Simulation summary

r2SCAN run on Cd5Al2 [C2/c] (remark: doubtful) finished: density of states within about 0.4 eV of the Fermi energy = 0.339 states/eV per atom
MS-B86bl run on MoSrPO2 [P4/mmm, No. 123], under an applied pressure of 4 GPa finished: mean atomic volume = 15.5 Å³/atom